We ran ωB97M-V with measured sublimation enthalpies and rev-vdW-DF2's formation energy of the solid on the reaction Co(acac)2(g) + 2/3 Si3H8(g) → CoSi2(s) + 2 CH3CCH(g) + 2 HCHO(g) + 2 CO(g) + 11/3 H2(g) (acac: acetylacetonate) (remark: this method missed its lab check) and found that its ΔHr at 298 K is 5.40 eV.